Simulation summary

scalar-relativistic PBE0 run on an isolated pair of neutral Na and Tc atoms, lowest electronic state found, relative to the separate atoms (remark: not checked against measurements) finished: pair potential V(r) at r = 0.2 Å = 8863.5 eV, pair potential V(r) at r = 0.25 Å = 5468.9 eV, pair potential V(r) at r = 0.3 Å = 3559.3 eV, pair potential V(r) at r = 0.35 Å = 2439.4 eV, pair potential V(r) at r = 0.4 Å = 1747.0 eV, pair potential V(r) at r = 0.45 Å = 1283.5 eV
scalar-relativistic r2SCAN run on chlorine–manganese neutral-atom pair in isolation, lowest electronic state found, relative to the separate atoms (remark: not checked against measurements) finished: pair potential V(r) at r = 0.5 Å = 850.1 eV, pair potential V(r) at r = 0.6 Å = 496.6 eV, pair potential V(r) at r = 0.7 Å = 291.6 eV, pair potential V(r) at r = 0.8 Å = 167.6 eV, pair potential V(r) at r = 0.9 Å = 100.7 eV, pair potential V(r) at r = 1 Å = 64.42 eV
scalar-relativistic MP2 run on argon–strontium neutral-atom pair in isolation, lowest electronic state found, relative to the separate atoms (remark: not checked against measurements; less sure, as one determinant describes the pair poorly) finished: pair potential V(r) at r = 1.1 Å = 98.10 eV
scalar-relativistic CCSD(T) run on nitrogen–chlorine neutral-atom pair in isolation, lowest electronic state found, relative to the separate atoms (remark: not checked against measurements) finished: pair potential V(r) at r = 1.4 Å = -1.762 eV
scalar-relativistic PBE0 run on an isolated pair of neutral Li and Cd atoms, lowest electronic state found, relative to the separate atoms (remark: not checked against measurements) finished: pair potential V(r) at r = 0.8 Å = 76.52 eV, pair potential V(r) at r = 0.9 Å = 49.13 eV, pair potential V(r) at r = 1 Å = 32.12 eV, pair potential V(r) at r = 1.1 Å = 21.57 eV, pair potential V(r) at r = 1.2 Å = 14.89 eV, pair potential V(r) at r = 1.3 Å = 10.54 eV
scalar-relativistic PBE0 run on an isolated pair of neutral Kr and La atoms, lowest electronic state found, relative to the separate atoms (remark: not checked against measurements) finished: pair potential V(r) at r = 0.8 Å = 591.1 eV, pair potential V(r) at r = 0.9 Å = 379.2 eV, pair potential V(r) at r = 1 Å = 255.1 eV, pair potential V(r) at r = 1.1 Å = 176.5 eV, pair potential V(r) at r = 1.2 Å = 124.0 eV, pair potential V(r) at r = 1.3 Å = 87.24 eV
scalar-relativistic ωB97M-V run on an isolated pair of neutral Ar and Zn atoms, lowest electronic state found, relative to the separate atoms (remark: not checked against measurements) finished: pair potential V(r) at r = 0.2 Å = 10134.7 eV, pair potential V(r) at r = 0.25 Å = 6265.1 eV, pair potential V(r) at r = 0.3 Å = 4032.3 eV, pair potential V(r) at r = 0.35 Å = 2720.0 eV, pair potential V(r) at r = 0.4 Å = 1920.7 eV, pair potential V(r) at r = 0.45 Å = 1407.1 eV
scalar-relativistic LDA run on an isolated pair of neutral Cl and Te atoms, lowest electronic state found, relative to the separate atoms (remark: not checked against measurements) finished: pair potential V(r) at r = 0.6 Å = 938.0 eV, pair potential V(r) at r = 0.7 Å = 559.7 eV, pair potential V(r) at r = 0.8 Å = 347.5 eV, pair potential V(r) at r = 0.9 Å = 226.2 eV, pair potential V(r) at r = 1 Å = 151.3 eV, pair potential V(r) at r = 1.1 Å = 102.2 eV
scalar-relativistic ωB97M-V run on hydrogen–argon neutral-atom pair in isolation, lowest electronic state found, relative to the separate atoms (remark: not checked against measurements) finished: pair potential V(r) at r = 0.25 Å = 313.7 eV, pair potential V(r) at r = 0.3 Å = 224.6 eV, pair potential V(r) at r = 0.35 Å = 165.2 eV, pair potential V(r) at r = 0.4 Å = 123.0 eV, pair potential V(r) at r = 0.45 Å = 92.12 eV, pair potential V(r) at r = 0.5 Å = 69.35 eV
scalar-relativistic CCSD(T) run on sulfur–selenium neutral-atom pair in isolation, lowest electronic state found, relative to the separate atoms (remark: not checked against measurements) finished: pair potential V(r) at r = 1.5 Å = 5.837 eV, pair potential V(r) at r = 1.6 Å = 1.494 eV, pair potential V(r) at r = 1.8 Å = -2.656 eV, pair potential V(r) at r = 2 Å = -3.700 eV
scalar-relativistic CCSD(T) run on fluorine–argon neutral-atom pair in isolation, lowest electronic state found, relative to the separate atoms (remark: not checked against measurements) finished: pair potential V(r) at r = 0.1 Å = 11922.6 eV, pair potential V(r) at r = 0.125 Å = 8370.9 eV, pair potential V(r) at r = 0.15 Å = 6175.7 eV, pair potential V(r) at r = 0.2 Å = 3644.0 eV, pair potential V(r) at r = 0.25 Å = 2292.6 eV, pair potential V(r) at r = 0.3 Å = 1522.1 eV
scalar-relativistic CCSD(T) run on calcium–tantalum neutral-atom pair in isolation, lowest electronic state found, relative to the separate atoms (remark: not checked against measurements) finished: pair potential V(r) at r = 0.4 Å = 3816.9 eV, pair potential V(r) at r = 0.45 Å = 2665.0 eV, pair potential V(r) at r = 0.5 Å = 1905.3 eV, pair potential V(r) at r = 0.6 Å = 1046.9 eV, pair potential V(r) at r = 0.7 Å = 612.5 eV, pair potential V(r) at r = 0.8 Å = 366.8 eV
scalar-relativistic r2SCAN run on an isolated pair of neutral Sn and Pt atoms, lowest electronic state found, relative to the separate atoms (remark: not checked against measurements) finished: pair potential V(r) at r = 0.4 Å = 8485.5 eV, pair potential V(r) at r = 0.45 Å = 5904.5 eV, pair potential V(r) at r = 0.5 Å = 4247.6 eV, pair potential V(r) at r = 0.6 Å = 2356.8 eV, pair potential V(r) at r = 0.7 Å = 1356.3 eV, pair potential V(r) at r = 0.8 Å = 801.4 eV
scalar-relativistic ωB97M-V run on helium–nitrogen neutral-atom pair in isolation, lowest electronic state found, relative to the separate atoms (remark: not checked against measurements) finished: pair potential V(r) at r = 2 Å = 0.259 eV, pair potential V(r) at r = 2.2 Å = 0.116 eV, pair potential V(r) at r = 2.4 Å = 0.051 eV, pair potential V(r) at r = 2.6 Å = 0.021 eV
scalar-relativistic PBE0 run on an isolated pair of neutral V and Sb atoms, lowest electronic state found, relative to the separate atoms (remark: not checked against measurements) finished: pair potential V(r) at r = 0.6 Å = 1059.8 eV, pair potential V(r) at r = 0.7 Å = 612.3 eV, pair potential V(r) at r = 0.8 Å = 379.3 eV, pair potential V(r) at r = 0.9 Å = 248.0 eV, pair potential V(r) at r = 1 Å = 165.9 eV, pair potential V(r) at r = 1.1 Å = 111.1 eV
scalar-relativistic MP2 run on chlorine–lead neutral-atom pair in isolation, lowest electronic state found, relative to the separate atoms (remark: not checked against measurements; lacks spin-orbit coupling, which matters here) finished: pair potential V(r) at r = 1 Å = 166.8 eV, pair potential V(r) at r = 1.1 Å = 110.4 eV, pair potential V(r) at r = 1.2 Å = 73.74 eV, pair potential V(r) at r = 1.3 Å = 49.03 eV, pair potential V(r) at r = 1.4 Å = 32.02 eV, pair potential V(r) at r = 1.5 Å = 20.24 eV
scalar-relativistic PBE0 run on sodium–scandium neutral-atom pair in isolation, lowest electronic state found, relative to the separate atoms (remark: not checked against measurements) finished: pair potential V(r) at r = 1.5 Å = 9.113 eV, pair potential V(r) at r = 1.6 Å = 6.354 eV, pair potential V(r) at r = 1.8 Å = 3.269 eV, pair potential V(r) at r = 2 Å = 1.751 eV, pair potential V(r) at r = 2.2 Å = 0.907 eV, pair potential V(r) at r = 2.4 Å = 0.418 eV
scalar-relativistic LDA run on an isolated pair of neutral Fe and Te atoms, lowest electronic state found, relative to the separate atoms (remark: not checked against measurements) finished: pair potential V(r) at r = 0.3 Å = 8439.8 eV, pair potential V(r) at r = 0.35 Å = 5699.0 eV, pair potential V(r) at r = 0.4 Å = 3983.1 eV, pair potential V(r) at r = 0.45 Å = 2873.1 eV, pair potential V(r) at r = 0.5 Å = 2069.1 eV, pair potential V(r) at r = 0.6 Å = 1103.1 eV
scalar-relativistic MP2 run on sulfur–yttrium neutral-atom pair in isolation, lowest electronic state found, relative to the separate atoms (remark: not checked against measurements) finished: pair potential V(r) at r = 0.2 Å = 11399.8 eV, pair potential V(r) at r = 0.25 Å = 6980.5 eV, pair potential V(r) at r = 0.3 Å = 4556.4 eV, pair potential V(r) at r = 0.35 Å = 3152.3 eV, pair potential V(r) at r = 0.4 Å = 2279.9 eV, pair potential V(r) at r = 0.45 Å = 1657.3 eV
scalar-relativistic PBE0 run on sodium–barium neutral-atom pair in isolation, lowest electronic state found, relative to the separate atoms (remark: not checked against measurements) finished: pair potential V(r) at r = 0.5 Å = 1150.7 eV, pair potential V(r) at r = 0.6 Å = 682.2 eV, pair potential V(r) at r = 0.7 Å = 419.2 eV, pair potential V(r) at r = 0.8 Å = 258.7 eV, pair potential V(r) at r = 0.9 Å = 164.2 eV, pair potential V(r) at r = 1 Å = 108.7 eV
scalar-relativistic LDA run on nickel–antimony neutral-atom pair in isolation, lowest electronic state found, relative to the separate atoms (remark: not checked against measurements) finished: pair potential V(r) at r = 1.3 Å = 35.24 eV, pair potential V(r) at r = 1.4 Å = 21.05 eV, pair potential V(r) at r = 1.5 Å = 11.68 eV, pair potential V(r) at r = 1.6 Å = 5.613 eV, pair potential V(r) at r = 1.8 Å = -0.667 eV, pair potential V(r) at r = 2 Å = -2.956 eV
scalar-relativistic Hartree-Fock run on rhodium–cadmium neutral-atom pair in isolation, lowest electronic state found, relative to the separate atoms (remark: not checked against measurements) finished: pair potential V(r) at r = 0.8 Å = 593.5 eV, pair potential V(r) at r = 0.9 Å = 363.8 eV, pair potential V(r) at r = 1 Å = 234.2 eV, pair potential V(r) at r = 1.1 Å = 153.7 eV, pair potential V(r) at r = 1.2 Å = 102.5 eV, pair potential V(r) at r = 1.3 Å = 68.80 eV
scalar-relativistic r2SCAN run on neon–krypton neutral-atom pair in isolation, lowest electronic state found, relative to the separate atoms (remark: this method missed its lab check on noble gases' repulsion below 80 eV) finished: pair potential V(r) at r = 1 Å = 64.75 eV, pair potential V(r) at r = 1.1 Å = 44.44 eV, pair potential V(r) at r = 1.2 Å = 31.81 eV, pair potential V(r) at r = 1.3 Å = 23.32 eV, pair potential V(r) at r = 1.4 Å = 17.14 eV, pair potential V(r) at r = 1.5 Å = 12.49 eV
scalar-relativistic LDA run on pair of neutral Ne atoms in vacuum, lowest electronic state found, relative to the separate atoms (remark: the same calculation in r2SCAN missed its lab check on noble gases' repulsion below 80 eV) finished: pair potential V(r) at r = 0.35 Å = 728.0 eV, pair potential V(r) at r = 0.4 Å = 510.4 eV, pair potential V(r) at r = 0.45 Å = 365.0 eV, pair potential V(r) at r = 0.5 Å = 266.3 eV, pair potential V(r) at r = 0.6 Å = 150.7 eV, pair potential V(r) at r = 0.7 Å = 93.53 eV